Computed values

Q: What does r²SCAN with a full core hole give for an O atom (neighbours Ga at 1.91 Å (which has 4 O), Ga at 1.97 Å (5 O), In at 2.23 Å (5 O), In at 2.26 Å (5 O); 2.9 Å from the defect) at an O vacancy (charge +2; the missing O was bonded to 2 In and 1 Ga; nearest metals Ga at 1.8 Å, In at 2.5 Å, In at 2.6 Å, In at 2.9 Å and In at 3.4 Å) in amorphous In-Ga mixed oxide with a molar In-to-Ga ratio of 2:1 (1 eV broadening, energy scale calibrated to ZnO's measured peak) (remark: not checked against measurements; a learned potential made the glass; includes a lasting rearrangement of the glass)?
A: The peak cross-section of the O K-edge absorption (1st of 4 peaks) is 1.34 Mb, the peak cross-section of the O K-edge absorption (2nd of 4 peaks) is 0.62 Mb, the peak cross-section of the O K-edge absorption (3rd of 4 peaks) is 0.59 Mb and the peak cross-section of the O K-edge absorption (4th of 4 peaks) is 0.47 Mb.

Q: What does r²SCAN with half a core hole give for an O atom (neighbours Ga at 1.81 Å (which has 4 O), In at 2.07 Å (5 O), In at 2.13 Å (6 O); 3.73 Å from the defect) at an O vacancy (charge 0; the missing O was bonded to 2 In, 1 Ga and 1 Zn; nearest metals Ga at 1.5 Å, In at 2.1 Å, In at 2.6 Å, Zn at 2.9 Å and Zn at 3.0 Å) in amorphous In-Ga-Zn oxide (In:Ga:Zn = 3:2:1) (1 eV broadening, energy scale calibrated to ZnO's measured peak) (remark: not checked against measurements; a learned potential made the glass)?
A: The peak cross-section of the O K-edge absorption (1st of 4 peaks) is 0.82 Mb, the peak cross-section of the O K-edge absorption (2nd of 4 peaks) is 0.81 Mb, the peak cross-section of the O K-edge absorption (3rd of 4 peaks) is 0.75 Mb and the peak cross-section of the O K-edge absorption (4th of 4 peaks) is 0.87 Mb.

Task: estimate the r²SCAN with half a core hole result for an O atom (neighbours Ga at 1.82 Å (which has 4 O), Ga at 1.86 Å (4 O), Ga at 2.13 Å (5 O)) in amorphous Ga2O3 (a-Ga2O3) (defect-free, quenched sample 6, rearranged to a lower form, 1 eV broadening, energy scale calibrated to ZnO's measured peak) (remark: not checked against measurements; a learned potential made the glass).
Answer: peak cross-section of the O K-edge absorption (1st of 2 peaks) 1.17 Mb and peak cross-section of the O K-edge absorption (2nd of 2 peaks) 0.94 Mb

Task: estimate the LAK with a full core hole on r²SCAN geometries result for an O atom (of a hydroxyl; neighbours Ga at 1.92 Å (which has 4 O), In at 2.13 Å (6 O); H at 0.976 Å; 0.98 Å from the defect) at interstitial H (charge +1; as a hydroxyl; nearest metals Ga at 2.5 Å, In at 2.6 Å, Ga at 2.7 Å, Ga at 2.8 Å and In at 3.2 Å) in amorphous In-Ga mixed oxide with a molar In-to-Ga ratio of 1:2 (1 eV broadening, energy scale calibrated to ZnO's measured peak) (remark: not checked against measurements; a learned potential made the glass).
Answer: peak cross-section of the O K-edge absorption (1st of 2 peaks) 1.41 Mb and peak cross-section of the O K-edge absorption (2nd of 2 peaks) 0.46 Mb